First-principles data

## LuSbBr6 [C2]
r²SCAN+D3(BJ) results
remark: doubtful
mean electron effective mass: 1.25 electron masses

## V4RhAu3 [I4/mmm]
optPBE-vdW results
formation energy: -0.05 eV per atom

## CaS2 [C2/c]
MACE-MPA-0 (machine-learned potential) results
volume: 22.7 Å³ per atom

## HgZn7S6Te2 [P3m1], +1% biaxial strain in the (0001) plane
PET-OMat-S+D3(BJ) (machine-learned potential) results
mean lattice thermal conductivity at 300 K: 3.050 W/(m K)
lattice thermal conductivity across the c axis at 300 K: 3.817 W/(m K)
lattice thermal conductivity along the c axis at 300 K: 1.514 W/(m K)
mean lattice thermal conductivity at 300 K with a single isotope of each element: 3.114 W/(m K)

## aluminium orthovanadate [F-43m], +2% biaxial strain in (001), no Poisson relaxation
CHGNet 0.3.0 (machine-learned potential) results
lowest optical phonon at the zone centre (negative if imaginary): -46.42 cm⁻¹

## MoNi3 [Pmmm]
SG4 results
lowest optical phonon at the zone centre (negative if imaginary): 115.0 cm⁻¹

## SnHf2S2Se4 [C2]
HSE06+D3(BJ) results
calculated band gap: 0.55 eV

## CoIrGe2 [Pmn21]
GGA-PBEsol results
volume: 14.2 Å³ per atom

## Al3AsSb2 [P3m1]
r²SCAN results
lattice constant a: 4.255 Å
lattice constant c: 10.43 Å
density: 4.054 g/cm³
mean distance to the nearest neighbour: 2.566 Å
shortest distance from Sb to its first shell of neighbours: 2.634 Å
longest distance from Sb to its first shell of neighbours: 2.671 Å

## Na2HgSiS3Se [Cm]
GGA-PBEsol results
remark: doubtful
hole mass (harmonic mean over directions): 1.078 m_e

## Cu2HgSiS4 [Pc]
CAM-B3LYP results
calculated smallest direct gap: 4.779 eV

## ordered ZnSe0.8Te0.2 [Imm2]
Stillinger-Weber (force field) results
bulk modulus: 72 GPa

## ZrTiSb [P4/nmm]
GGA-PBEsol results
lowest optical phonon at the zone centre (negative if imaginary): 71.74 cm⁻¹
resistivity from phonons at 300 K (in the basal plane): 18.93 μΩ cm
resistivity from phonons at 300 K (along c): 54.44 μΩ cm
electron-phonon coupling constant λ: 0.221
electrons' mean free path at 300 K: 7.306 nm

## magnesium monoxide, uniaxial [001] strain of +1%
PET-OMAD-S (machine-learned potential) results
energy relative to the unstrained cell: 0.698 meV/atom
uniaxial stress, positive in tension: 2.338 GPa

## BaTlO6I [P312]
r²SCAN results
formation energy: -1.23 eV per atom

## NaOsF6 [R-3m]
SevenNet-l3i5 (machine-learned potential) results
formation energy: -2.08 eV per atom

## rutile tin(IV) oxide [P42/mnm]
M08-SO results
calculated band gap: 5.99 eV
measured: band gap 3.5 eV (rutile)

## KLi2Sb [Fm-3m]
SevenNet-l3i5 (machine-learned potential) results
elastic constant C11: 45.63 GPa
elastic constant C12: 17.92 GPa
elastic constant C44: -6.03 GPa

## Ti3GeN4O2 [P1]
r²SCAN results
formation energy: -1.66 eV per atom

## TaSbO5 [P4/n]
GGA-PBEsol results
volume: 13.4 Å³ per atom

## ZrTiCu [P4/nmm]
MACE-MPA-0 (machine-learned potential) results
elastic constant C44: 52.59 GPa
Poisson's ratio (Hill average): 0.334
longitudinal speed of sound in a polycrystal: 4.869 km/s
transverse speed of sound in a polycrystal: 2.431 km/s
elastic Debye temperature: 313.1 K

## AgCu8 [I4/mmm], (001) biaxial strain, ε = +2.4%
r²SCAN results
remark: doubtful
energy relative to the unstrained cell: 4.164 meV/atom

## LaPdSi [I41md]
PET-OMat-S (machine-learned potential) results
shear modulus (Hill average): 19.73 GPa
Young's modulus (Hill average): 54.95 GPa
elastic constant C11: 103.2 GPa
elastic constant C12: 67.15 GPa
elastic constant C13: 77.57 GPa
elastic constant C33: 124.9 GPa

## LiHg2AlSe4 [I-4], (110) biaxial strain, ε = +1%
r²SCAN results
energy relative to the unstrained cell: 1.301 meV/atom
mean in-plane stress, positive in tension: 0.793 GPa